DFT results

Within r²SCAN ΔSCF on r²SCAN+rVV10 geometries, a surface Zn atom (bonded to 3 O, and to O of the adsorbate; 1.6 Å below the adsorbate-free surface's top heavy atom) beside intact adsorbed acetic acid on clean amorphous InGaZnO₄ (coverage 0.86 × 10¹⁴ cm⁻²) (remark: its lab check passed, but had no case like this; one small patch, and a learned potential made the glass; its calibration, in a metal, may not carry over; at best metastable, as a reacted form is lower) is found to have an E_B(Zn 2p3/2) (adsorbate-free surface E_vac = 0, calibrated to one experimental line) of 1027.41 eV.
Within r²SCAN+rVV10, the reaction O-H* + SiMe2(NMe2)2 → O-SiMe(NMe2)2* + CH4 (first ligand exchange) on amorphous SiO2 with 4.1 OH per nm² (1.45 nm² cell) (remark: not checked against measurements; one patch of a glass that a learned potential made) is found to have an adsorption energy before reaction (negative if bound) of -1.16 eV and an E_rxn (separated products vs. separated reactants) of -2.22 eV.